Computed values

LaTi(PO4)2 in C2
functional: r2SCAN+U
largest spin magnetic moment in an atom-centered sphere: 0.69 μ_B

tetragonal ScPd2Ag in P4/mmm
functional: r2SCAN
interband imaginary permittivity ε″ at 0.5 eV: 3.6
interband imaginary permittivity ε″ at 0.75 eV: 18
interband imaginary permittivity ε″ at 1 eV: 28
interband imaginary permittivity ε″ at 1.25 eV: 37
interband imaginary permittivity ε″ at 1.5 eV: 37
interband imaginary permittivity ε″ at 2 eV: 32